Calculated properties

MgIn2SiO6 in R-3, fixed MgY2SiO6 cell
functional: HSE06
CBM effective mass: 0.31 mₑ

hexagonal ZnSe, uniaxial strain ∥ [11-20]: +1.5%
functional: HSE06
CBM effective mass: 0.13 mₑ
experimental value: unstrained ZnSe (zincblende, F-43m): electron mass 0.14 m_e

Zr2PtS4Se2 in Cm
functional: r²SCAN+D3(BJ)
remark: doubtful
CBM effective mass: 0.67 mₑ

ordered Sn0.5Si1.5O3 in R-3
functional: rev-vdW-DF2
CBM effective mass: 2.08 mₑ

LaTlTe2 in R-3m
functional: r2SCAN
CBM effective mass: 0.78 mₑ

La2Te2S in R-3m
functional: LDA
CBM effective mass: 0.54 mₑ

KTlZn2P2 in P-3m1
functional: SCAN
CBM effective mass: 0.35 mₑ

double perovskite Ba2YSbO6 in Fm-3m, +6.75% shear strain between [110] and [001]
functional: PBEsol
CBM effective mass: 0.41 mₑ

Bi3AsS2Te4 in R3m
functional: r²SCAN+D3(BJ)
CBM effective mass: 0.22 mₑ

C5H5NO3S in P2_1/c, under 6 GPa pressure
functional: PBEsol+D3
CBM effective mass: 1.67 mₑ

CdBe4S3Te2 in Imm2, +2.25% shear, axes [001] and [100]
functional: r2SCAN
CBM effective mass: 0.63 mₑ

Mo2VReS8 in Imm2, +2.4% biaxial strain in the (010) plane
functional: rev-vdW-DF2
remark: doubtful: the gap is so narrow that the bands may be inverted
CBM effective mass: 0.79 mₑ